DFT results

crystal & space group & case & functional & remark & result \\
\hline
reaction MoH2Cp2(g) + 4 CH3OH(g) → Mo(s) + 5 C2H4(g) + 4 HCHO(g) & - & - & CCSD(T) with measured sublimation enthalpies & - & reaction enthalpy at 298 K 3.64 eV \\
elementary step cyclo[CH$_{2}$CH$_{2}$CHCHCH]* → c-C5H6* + H* on CoSi(100) (Co/Si termination) & - & - & r2SCAN+rVV10//rev-vdW-DF2 & the same calculation in rev-vdW-DF2 missed its lab check; the slab's lower magnetic state isn't used & activation barrier from the adsorbed reactant 0.93 eV \\
Au on Ti's site in amorphous Ti42Si8N50 & - & mean over sites & r²SCAN & not checked against measurements; a learned potential made the glass; some hops don't start from their lowest state; sites were chosen for an easy hop of the host's atom & barrier to hop into a neighbouring Ti vacancy 0.56 eV \\
hexagonal lanthana & No. 164 & vacancy-mediated N diffusion on the O sublattice, path: the lowest for long-range travel within one plane, charge -1 & HSE & a rival form or path lies close; not checked against measurements & migration volume (positive if pressure raises the barrier) 3.8 Å³; slope of the migration barrier with tensile biaxial strain in the (001) plane 25 meV/%; slope of the migration barrier with tensile strain under uniaxial stress along [100] (minimum over orientations) -5 meV/%; slope of the migration barrier with tensile strain under uniaxial stress along [100] (maximum over orientations) 23 meV/% \\
low-density amorphous InGaZnO$_{4}$ (5.53 g/cm³) & - & In atom (neighbours O at 2.09, 2.10, 2.10, 2.12 and 2.15 Å; nearest metal Zn at 3.19 Å; 2.67 Å from the defect) at interstitial H (charge +1; as a hydroxyl; nearest metals Ga at 2.5 Å, In at 2.7 Å, In at 2.7 Å, In at 2.8 Å and Zn at 3.1 Å) & LAK ΔSCF on r2SCAN geometries & not checked against measurements; a learned potential made the glass; without the cell's charged background, about 0.2 eV higher per unit of positive charge & core-level In 3d binding-energy shift (relative to its element's mean in the defect-free film) 0.11 eV \\
zinc-blende gallium(III) arsenide & No. 216 & As vacancy (VAs), charge +2, spin 1/2, about C3v symmetry, nucleus: Ga with 4 As at 2.45 to 2.49 Å, 3.84 Å from the atom with the most spin, mean of 6 alike & DD-PBE0 on HSE06 geometries & this charge is never the stable one; the isotropic part lacks core polarization & isotropic ⁶⁹Ga hyperfine coupling a 31.9 MHz; axial ⁶⁹Ga hyperfine coupling b (A∥ = a + 2b) 1.54 MHz \\
decomposition of adsorbed W(CH$_{2}$)(CH$_{3}$)$_{5}$ to adsorbed W(CH$_{3}$)$_{5}$ and adsorbed CH$_{2}$ on the W(110) surface & - & - & harmonic transition-state theory on RPBE//rev-vdW-DF2 & a lower path, on which other bonds change too, may exist; a reactant or product has no intact minimum & log10 of the backward rate constant in s⁻¹ (300 °C, per site at unit coverages) -1.9 \\
the fifth transition state in the aqueous cleavage of the Si-N bond of Si(NH2)3-N(CH3)2 (a cluster model of SiCN) by water (helped by H3PO4) & - & 3 further explicit waters, etchant at 1 mol/L, associative path; at this point: H transfer & B3LYP-D4/C-PCM & - & Si-N distance (bond to the leaving group) 1.990 Å; magnitude of the imaginary frequency 918 cm-1 \\
copper & No. 225 & substitutional Mg-S pair (both on Cu sites), supercell size: 108 sites & RPBE on rescaled r2SCAN geometries & the same calculation in r2SCAN missed its lab check on indium's pairs in Cu and Ag & binding energy (of the most stable configuration found, positive if they attract) 0.182 eV \\
the reaction SiBrI* → SiI* + Br* on Si-terminated tetragonal MoSi2(112) & - & - & RPBE//rev-vdW-DF2 & - & activation barrier from the adsorbed reactant 0.17 eV \\
WF$_{6}$ + HN(CH$_{3}$)$_{2}$ → W(N(CH$_{3}$)$_{2}$)F$_{5}$ + HF (protonolysis, gas phase) & - & - & ωB97M-V//ωB97X-D3(BJ) & this method missed its lab check on activation energies & activation enthalpy at 298 K (from separated reactants, singlet path) 83.3 kJ/mol \\
monoclinic zirconium dioxide & No. 14 & Ru replacing Zr (RuZr), μ$_{tot}$(q = -2) = 0 μB, μ$_{tot}$(q = -3) = 1 μB & r²SCAN & one charge is never the lowest (negative U); one charge would lose its carrier to a band & mass-weighted displacement ΔQ between the charge states (-2/-3) 10.25 amu^½ Å; largest displacement of an atom between the charge states (-2/-3) 0.95 Å \\
oxidation of the Ge-H bond in the SiGe cluster model Ge(GeH$_{3}$)$_{2}$(SiH$_{3}$)-H by aqueous peracetic acid & - & oxidation by a one-step mechanism, 1 mol dm⁻³ etchant, 3 explicit water molecules added & r2SCAN-D4/SMD//B3LYP-D4 & this method missed its lab check; B3LYP-D4 and ωB97M-V disagree, so the saddle may be misplaced; ωB97M-V's barriers for Ge and SiGe are far above those from measured etch rates & Gibbs energy barrier at 25 °C (largest rise from the reactants or any minimum reached first) 60.9 kJ/mol; log10 of the Eyring rate per bond in s⁻¹ (25 °C, 1 mol/L of etchant) 2.1 \\
4H-SiC & P63mc & interstitial Fe & HSE & a lower state may be missing; less sure for a partly filled d or f shell; the host's gap may be too narrow; this method missed its lab check & transition level above valence band (+2/+1) 0.92 eV; transition level below conduction band (+2/+1) 2.22 eV; transition level above valence band (+1/0) 2.05 eV; transition level below conduction band (+1/0) 1.08 eV; transition level above valence band (0/-1) 2.57 eV; transition level below conduction band (0/-1) 0.57 eV \\
HCl adsorbed on β-Si3N4(10-10) with 4.5 NH2 and 4.5 NH per nm² & - & coverage 0.76 per nm², intact & r2SCAN+rVV10 & at best metastable, as a reacted form is lower in r2SCAN+rVV10 & shortest nonbonded distance from adsorbate Cl to surface H 2.65 Å; largest change in Cl-H bond length on adsorption 0.004 Å \\
wurtzite gallium(III) nitride & No. 186 & Ni interstitial defect (Ni$_{i}$), μ$_{tot}$(q = +2) = 2 μB, μ$_{tot}$(q = +1) = 1 μB & HSE & - & transition level above valence band (+2/+1) 1.28 eV; transition level below conduction band (+2/+1) 1.93 eV \\